DFT results

Q: What does r2SCAN+rVV10 give for Ca2GeSe3 (Immm)?
A: The Ge 4s electron count per atom (filled states) is 1.9, the normalized first moment of the occupied Ge 4s projected density of states about the VBM is -6.46 eV, the Ge 4p electron count per atom (filled states) is 1.8, the Se 4p electron count per atom (filled states) is 5.1 and the normalized first moment of the occupied Se 4p projected density of states about the VBM is -2.09 eV.

Task: estimate the r2SCAN+rVV10 shifted to the HSE06 gap result for Cs2BaCu2Cl6 (#12).
Answer: static index of refraction (electronic only) 1.70, electronic dielectric constant 2.88, real refractive index (589 nm) 1.73, birefringence in the long-wavelength limit 0.029, birefringence Δn at 589 nm 0.029 and Abbe number 34

Task: estimate the r2SCAN result for Sc3GaS6 (#36).
Answer: Sc 3d electron count per atom (filled states) 1.6, Ga 4s electron count per atom (filled states) 1.0, normalized first moment of the occupied Ga 4s projected density of states about the VBM -7.96 eV, Ga 4p electron count per atom (filled states) 1.7, S 3p electron count per atom (filled states) 4.7 and normalized first moment of the occupied S 3p projected density of states about the VBM -2.41 eV

Q: What does r2SCAN give for TaGeSi (#129) (remark: metallic, and in good metals electrons carry most of the heat)?
A: The K/μ is 1.41, the longitudinal wave velocity is 5.85 km/s, the shear-wave speed cs is 3.53 km/s, the Debye-averaged speed of sound is 3.90 km/s, the Debye temperature is 461 K and the κL,min is 1.1 W/(m·K).

Task: estimate the r2SCAN+U result for Na2AgPuI6 (#146).
Answer: Pu magnetic moment 4.93 Bohr magnetons

Q: What does r2SCAN+rVV10 give for BaBiBSe4 (#12)?
A: The CBM effective mass is 0.59 m₀.

Task: estimate the r2SCAN result for Ru5PdGa6 (#71).
Answer: CIE L* 71, CIELAB a* (+ red, − green) -4, CIELAB b* (+ yellow, − blue) -1 and C* (CIELAB color) 4

Q: What does r2SCAN give for YPt2Si (#62)?
A: The shear modulus G is 54.5 GPa, the Young's modulus is 147 GPa, the Poisson's coefficient ν is 0.34, the volumetric mass density is 12.1 g cm⁻³, the incompressibility K is 152 GPa and the universal anisotropy is 1.0.

Task: estimate the r2SCAN result for HfRh2Si2 (#139) (remark: metallic, and in good metals electrons carry most of the heat).
Answer: K/μ 2.12, longitudinal wave velocity 5.93 km/s, shear-wave speed cs 3.19 km/s, Debye-averaged speed of sound 3.56 km/s, Debye temperature 429 K and κL,min 1.1 W/(m·K)

Task: estimate the r2SCAN+rVV10 result for CsMnZr6I14 (#64).
Answer: magnitude of CQ(Mn) 8.42 MHz and highest NQR transition frequency for Mn 2.52 MHz

Q: What does HSE06 give for weberite Na2CuInF7?
A: The calculated smallest direct gap is 4.80 eV.

Task: estimate the r2SCAN+U result for TlMnF4·H2O (#15).
Answer: effective valence band density of states (300 K) 8.5e+20 per cm³, energy separation to the next valence band of the same spin 0.00 eV and energy separation between the spin-up and spin-down valence-band maxima 0.48 eV

Task: estimate the r2SCAN result for Na6CaO4 (#186).
Answer: electron effective mass in the ab plane 0.42 m₀ and electron effective mass along [001] 0.44 m₀

Task: estimate the r2SCAN result for NbAu3 (#123).
Answer: stiffness matrix element C11 214 GPa, stiffness matrix element C12 135 GPa, stiffness matrix element C13 147 GPa, stiffness matrix element C33 207 GPa, stiffness matrix element C44 53.3 GPa and stiffness matrix element C66 32.4 GPa

Q: What does r2SCAN give for Cu4Zn (#87)?
A: The atomic volume is 11.8 Å³ per atom.

Q: What does r2SCAN give for LaMgGa2Al2 (P-3m1)?
A: The Ga 4p electron count per atom (filled states) is 2.4, the band center ε_4p − EF of occupied Ga states is -2.93 eV, the Al 3p electron count per atom (filled states) is 2.1 and the band center ε_3p − EF of occupied Al states is -3.41 eV.

Q: What does r2SCAN+rVV10 give for C6H7Cl2N (#2)?
A: The electron mass 14° off the a-axis is 3.2 m₀, the effective electron mass at 24° to the [10−1] direction is 5.7 m₀ and the me* at 10° from the (010) plane normal is 20 m₀.

Task: estimate the r2SCAN result for Rb2Rh(IO3)6 (#148).
Answer: minimum I–O interatomic distance 1.80 Å, minimum Rh–O interatomic distance 1.98 Å and minimum Rb–O interatomic distance 2.89 Å

Q: What does r2SCAN give for TiPd3Be2 (#123)?
A: The imaginary dielectric function ε2 (interband only) at 3 eV is 14 and the imaginary dielectric function ε2 (interband only) at 5 eV is 7.7.

Task: estimate the r2SCAN result for La8IrAg2 (#12).
Answer: mean Bader effective charge QB of La 0.71 e, mean Bader effective charge QB of Ir -2.27 e and mean Bader effective charge QB of Ag -1.71 e

Q: What does r2SCAN+U give for BaNiIrO6 (#149)?
A: The n-type DOS effective mass is 6.8 m₀, the conduction-band effective DOS at 300 K is 4.4e+20 per cm³, the energy separation to the next conduction band of the same spin is 0.02 eV, the hole effective mass mh* is 16 m₀, the hole DOS effective mass is 14 m₀ and the effective valence band density of states (300 K) is 1.3e+21 per cm³.

Q: What does r2SCAN give for BaAuSn2 (#63)?
A: The free-carrier plasma energy without interband screening is 3.92 eV, the smallest principal Drude plasma energy ħω_p is 2.34 eV, the lowest volume plasmon energy Ep is 10.84 eV, the percentage of solar radiation absorbed by an opaque slab is 48 %, the visible transmittance T_vis at a film thickness of 10 nm is 22 % and the spectral width of the indefinite-permittivity range is 0.11 eV.

Task: estimate the r2SCAN result for ordered Mg0.5Zn1.5PtSi (#156).
Answer: imaginary dielectric function ε2 (interband only) at 0.5 eV 31, imaginary dielectric function ε2 (interband only) at 0.75 eV 19, imaginary dielectric function ε2 (interband only) at 1 eV 16, imaginary dielectric function ε2 (interband only) at 1.25 eV 13, imaginary dielectric function ε2 (interband only) at 1.5 eV 12 and imaginary dielectric function ε2 (interband only) at 2 eV 14

Q: What does r2SCAN+U give for Ba2CeMoO6 (#87)?
A: The heat of formation is -3.06 eV/atom.

Task: estimate the HSE06 result for Pr3RuCl3 (#62) (remark: 4f levels left out).
Answer: calculated Eg 0.00 eV

Q: What does r2SCAN give for Sr2BiRuO6 (#14)?
A: The valence-band hole effective mass at an angle of 11° to a is 0.32 m₀, the hole mass along the b-axis is 0.96 m₀ and the hole mass 11° off the ab-plane normal is 1.2 m₀.

Q: What does r2SCAN give for Ti2MoIr (#123)?
A: The R at λ = 450 nm is 57 %, the R at λ = 550 nm is 60 %, the R at λ = 633 nm is 63 % and the R at λ = 650 nm is 64 %.

Q: What does r2SCAN give for Ca2FeIr3Ga4 (#115)?
A: The maximum ρλ over the transport axes is 30.5 ×10⁻¹⁶ Ω m² and the current spin polarization is 23 %.

Q: What does r2SCAN give for PuAu2Zn3 (#191)?
A: The atomic volume is 18.5 Å³ per atom.

Q: What does r2SCAN give for Cs3NbF8 (#186)?
A: The energy offset between the first and second valence bands is 0.06 eV.

Task: estimate the r2SCAN+U result for MnTaO4 (#2).
Answer: stiffness matrix element C44 86.2 GPa, stiffness matrix element C55 85.4 GPa, stiffness matrix element C66 104 GPa, stiffness matrix element C14 -7.1 GPa, stiffness matrix element C15 -37.0 GPa and stiffness matrix element C16 -32.1 GPa

Q: What does r2SCAN+rVV10 give for RbKZn2BiAs (P3m1)?
A: The imaginary dielectric function ε2 (interband only) at 0.5 eV is 4.4, the imaginary dielectric function ε2 (interband only) at 0.75 eV is 2.9, the imaginary dielectric function ε2 (interband only) at 1 eV is 3.2, the imaginary dielectric function ε2 (interband only) at 1.25 eV is 4.0, the imaginary dielectric function ε2 (interband only) at 1.5 eV is 3.6 and the imaginary dielectric function ε2 (interband only) at 2 eV is 4.1.